AM05 predicts that Mo5 Ta1 (Cmmm) (under biaxial strain of +1% in the (001) plane) has a DOS near E_F (about ±0.2 eV) of 0.511 states/eV per atom.
hybrid DFT (HSE06) predicts that Co2 Hf1 Sc1 (Fm-3m) (remark: without LO-TO splitting) has a highest Γ-point phonon frequency of 256 cm-1.
r2SCAN+D3(BJ)+SOC gives As3 Ga2 In2 Sb1 (P3m1) (under uniaxial strain of -1.6% in the [1-100] direction) a strain-induced change in total energy of 1.758 meV per atom and a σ (uniaxial, tension positive) of -1.318 GPa.
hybrid DFT (HSE06) predicts that BeS (Fm-3m) has a calculated band gap of 1.74 eV. In experiments on BeS (F-43m), the band gap is 5.5 eV.
vdW-DF-cx predicts that Cu1 Rh2 V1 (Fm-3m) (cell parameters taken from Rh2CuPb) (remark: doubtful: the average over energy may be far from the value at the Fermi level itself, and can even change the other way) has a DOS near E_F (about ±0.2 eV) of 0.615 states/eV per atom.
rVV10 gives ordered TiS1.25Te0.75 (P3m1) (under uniaxial strain of +1.2% in the [11-20] direction) a cell volume per atom of 23.1 Å³/atom.
DFT (r2SCAN) gives Ga1 In1 S1 Se1 (Pmn21) (remark: doubtful: it relaxed to a cell whose proportions differ from the given one's by over 8%) an orientationally averaged electronic relative permittivity ε_r,∞ of 8.110 and an isotropically averaged refractive index n(λ → ∞) of 2.848.
DFT (r2SCAN) predicts that Ga1 In1 O7 Zn4 (P63/mmc) (under uniaxial strain of +3% in the [1-100] direction) (remark: without LO-TO splitting) has a highest Γ-point phonon frequency of 635 cm-1.
DFT (r2SCAN) gives Al1 Na1 Te2 (R-3m) a harmonic average of the effective mass of holes over crystal directions of 0.396 m_e.
DFT-PBEsol gives ordered Ga0.2Al0.8P (I-4m2) a compression modulus of 87 GPa.
optB88-vdW gives B2 Hf1 Ru2 (I4/mmm) a calculated band gap of 0.00 eV.
Stillinger-Weber (force field) gives Hg3 S2 Se1 (P31m) a lowest ω_opt(Γ) (< 0 if imaginary) of 51.37 cm-1.